Task: estimate the r2SCAN+rVV10 result for the band of the rock of CH3 bonded to C (mixed with the twist of CH2 bonded to C and Zn; the 3rd highest in wavenumber of 4 such; 3 modes per cell) at the reacting site after the step ZnEt2 → ZnEt* + Et* on clean Rh(111) surface (1.0 nm² per periodic cell) (remark: not checked against measurements; the product may have lower forms).
Answer: IR band intensity per simulation cell (electric field along the surface normal) 0.7 km/mol

Q: What does harmonic transition-state theory on r2SCAN+rVV10//rev-vdW-DF2 give for the reaction MoOF4* + H* → MoOF3* + HF* on Mo(110) precovered with 10.7 H per nm² (1.12 nm² cell) (remark: the same calculation in rev-vdW-DF2 missed its lab check on clean surfaces' barriers; the barrier may be too high, as the path starts above the reactants' lowest state; the barrier may be too low, as DFT didn't follow the whole path; may be too fast, as any rise to the separated fragments isn't counted)?
A: The log10(k$_{f}$/s⁻¹) at 200 °C, per site at unit coverages is -4.9, the log10(k$_{f}$/s⁻¹) at 300 °C, per site at unit coverages is -1.7 and the log10(k$_{f}$/s⁻¹) at 400 °C, per site at unit coverages is 0.6.

Q: What does ωB97M-V/SMD//B3LYP-D4 give for the 2nd intermediate in Sc-N cleavage with HF$_{2}$⁻(aq) as the etching species and the ScCl$_{2}$(H$_{2}$O)-NHSc(OH)$_{2}$(H$_{2}$O) cluster standing in for ScN (3 further explicit waters, etchant at 1 mol/L, a path on which the metal first binds the new group; at this point: with the bond whole and a new group other than water on the metal)?
A: The Wiberg bond index of the Sc–N bond to the leaving group is 0.42, the IAO charge on the central Sc atom is 1.19 e and the IAO atomic charge on the departing N atom is -1.00 e.

Q: What does r2SCAN give for an O atom (bonded to 2 In and 1 Ga; 3.10 Å from the defect) at an O vacancy holding one H (charge -1; as H on metal; the missing O was bonded to 2 In and 2 Zn; nearest metals In at 1.7 Å, Zn at 1.9 Å, In at 2.1 Å, Zn at 2.4 Å and Ga at 3.4 Å) in amorphous InGaZnO4 (cooled at 3 K/ps) (remark: such values missed their lab check; a learned potential made the glass; it may ionize in a larger cell; metals trap two of the electrons, and in HSE06 such forms are almost never as stable as charge +1)?
A: The NQCC C_Q for ¹⁷O is 5.16 MHz and the asymmetry parameter of the nuclear quadrupole interaction is 0.51.

Task: estimate the r2SCAN+rVV10//rev-vdW-DF2 result for the reaction Pt(CH3)3(Cp)* → Pt(cyclo[CCHCHCHCH])(CH3)3* + H* on Si-terminated PtSi(011) (axes b < a < c) precovered with 5.7 I per nm² (slab cell with a surface area of 1.58 nm²) (remark: the same calculation in rev-vdW-DF2 missed its lab check on clean surfaces' barriers; the surface itself rearranges; the layer rearranges into a higher form than its reference, and a lower one may exist).
Answer: E$_{a}$ from the adsorbed reactant 1.96 eV

Q: What does RPBE//r2SCAN+rVV10 give for the etch step (*Si)Si(OH)3 + OH(g) → *Si• + Si(OH)4(g) (OH• breaking the last Si-Si back bond; once the site has reacted with 2 H2O) on Si(110), with one H on each top Si atom (1.25 nm² cell) (remark: not checked against measurements)?
A: The energy change of reaction, separated reactants to products after desorption is -5.37 eV.

Q: What does DD-r2SCAN give for B$_{Si}$–Ge$_{Si}$ in quartz (SiO$_{2}$) (P3$_{2}$21) (spin magnetic moments of 1 and 0 μB in charge states -2 and -3, respectively, metastable in charge state -2) (remark: it has rearranged away from the named sites; one charge is never the lowest (negative U); the pair isn't bound at some charges; an unsure charge correction; such values missed their lab check)?
A: The PL band width W(0 K) for electron capture by the -2 state is 0.71 eV and the photoluminescence linewidth at 0 K for recombination of a valence-band hole with the defect in charge state -3 is 0.66 eV.

Q: What does HSE06 give for interstitial H inside the layer in free-standing monolayer 1T-HfSe2 (remark: depends on the cell's size; the same atoms are lower as another defect; not checked against measurements)?
A: The E^f[D^0] with H$_{2}$(g) as the reservoir is 1.70 eV.